Computed values

PET-OMat-S (machine-learned potential) run on rhombohedral Zn3AuMg2 (#166) finished: lowest optical phonon at the zone centre (negative if imaginary) = 39.38 cm⁻¹
PET-MAD-S 1.6 (machine-learned potential) run on Ag2CuGeSe2Te2 (P1) finished: lowest optical phonon at the zone centre (negative if imaginary) = 14.76 cm⁻¹
DFT-PBEsol run on orthorhombic Hf4MgN5 (#71) finished: lowest optical phonon at the zone centre (negative if imaginary) = 105.5 cm⁻¹
DFT-PBEsol run on monoclinic Sn2In3Cu2 (#12) finished: lowest optical phonon at the zone centre (negative if imaginary) = 22.74 cm⁻¹
PET-OMat-S (machine-learned potential) run on orthorhombic AgNiRhCo (#35) finished: lowest optical phonon at the zone centre (negative if imaginary) = -127.1 cm⁻¹
DFT-PBEsol run on tetragonal PtRh4Ti5 (#123) finished: lowest optical phonon at the zone centre (negative if imaginary) = 43.53 cm⁻¹
DFT (LDA) run on tetragonal AlIr4Ti5 (#123) finished: lowest optical phonon at the zone centre (negative if imaginary) = 56.14 cm⁻¹
DFT-PBEsol run on rhombohedral BeK4AsP (#160) finished: lowest optical phonon at the zone centre (negative if imaginary) = 46.91 cm⁻¹
SevenNet-0 (machine-learned potential) run on tetragonal AlAgSiSe4 (#82) finished: lowest optical phonon at the zone centre (negative if imaginary) = 47.46 cm⁻¹
PET-MAD-S 1.6+D3(BJ) (machine-learned potential) run on orthorhombic GaB3N2As2 (#25) finished: lowest optical phonon at the zone centre (negative if imaginary) = -365.4 cm⁻¹
PET-MAD-S 1.6 (machine-learned potential) run on RbK4CuSb2 (R-3m) finished: lowest optical phonon at the zone centre (negative if imaginary) = 39.40 cm⁻¹
MACE-MPA-0 (machine-learned potential) run on monoclinic Mg6Cd4TeS3Se6 (#6) finished: lowest optical phonon at the zone centre (negative if imaginary) = 27.84 cm⁻¹
DFT (LDA) run on monoclinic CdLi4N2 (#12) finished: lowest optical phonon at the zone centre (negative if imaginary) = 158.5 cm⁻¹
DFT-r2SCAN run on cubic Ga3Y (#221) finished: lowest optical phonon at the zone centre (negative if imaginary) = 76.77 cm⁻¹
SG4 run on AgHgPS2O2 (C2) finished: lowest optical phonon at the zone centre (negative if imaginary) = 28.23 cm⁻¹
DFT-PBEsol run on ScPt2Ga (P4/mmm) finished: lowest optical phonon at the zone centre (negative if imaginary) = 89.16 cm⁻¹
SevenNet-l3i5 (machine-learned potential) run on trigonal V2NiCoSb4 (#164) finished: lowest optical phonon at the zone centre (negative if imaginary) = 64.52 cm⁻¹
HISS run on orthorhombic Cu2Nb (#71) finished: lowest optical phonon at the zone centre (negative if imaginary) = 119.1 cm⁻¹
DFT-r2SCAN run on cubic ScN, -0.5% biaxial strain in the (001) plane finished: lowest optical phonon at the zone centre (negative if imaginary) = 293.9 cm⁻¹
PET-OMat-S (machine-learned potential) run on monoclinic NbHfO4 (#12) finished: lowest optical phonon at the zone centre (negative if imaginary) = 78.13 cm⁻¹
PET-OMat-S (machine-learned potential) run on monoclinic SnPd4Pt3 (#12) finished: lowest optical phonon at the zone centre (negative if imaginary) = 62.95 cm⁻¹
DFT-PBEsol run on monoclinic MnAg2F6 (#12) finished: lowest optical phonon at the zone centre (negative if imaginary) = 16.95 cm⁻¹
MACE-MPA-0 (machine-learned potential) run on tetragonal Cd2Zn4NiTi (#123) (remark: doubtful: it relaxed to a cell whose proportions differ from the given one's by over 8%) finished: lowest optical phonon at the zone centre (negative if imaginary) = 81.75 cm⁻¹
SevenNet-0 (machine-learned potential) run on tetragonal SnCo2Fe (#123) (remark: doubtful: it relaxed to a cell whose proportions differ from the given one's by over 8%) finished: lowest optical phonon at the zone centre (negative if imaginary) = 63.20 cm⁻¹
MACE-MPA-0 (machine-learned potential) run on trigonal Sn3CuAuCo (#164) finished: lowest optical phonon at the zone centre (negative if imaginary) = 37.99 cm⁻¹
GFN1-xTB (tight binding) run on rhombohedral CdPb4Se3Te2 (#166) finished: lowest optical phonon at the zone centre (negative if imaginary) = 40.13 cm⁻¹
MACE-MPA-0 (machine-learned potential) run on NbWCu2Al4 (C2) finished: lowest optical phonon at the zone centre (negative if imaginary) = 21.23 cm⁻¹
GFN1-xTB (tight binding) run on BeCu2I4 (I-42m) finished: lowest optical phonon at the zone centre (negative if imaginary) = 55.04 cm⁻¹
PET-OMAD-S (machine-learned potential) run on trigonal Pd2MgCaSi2 (#164) finished: lowest optical phonon at the zone centre (negative if imaginary) = 99.91 cm⁻¹
PET-MAD-S 1.6+D3(BJ) (machine-learned potential) run on triclinic C20H20S2 (#2), at 2 GPa finished: lowest optical phonon at the zone centre (negative if imaginary) = 57.93 cm⁻¹
N12 run on VB4 (Immm) finished: lowest optical phonon at the zone centre (negative if imaginary) = 414.9 cm⁻¹
PET-OMAD-S (machine-learned potential) run on orthorhombic Al2Ga3ScN6 (#21) finished: lowest optical phonon at the zone centre (negative if imaginary) = 164.1 cm⁻¹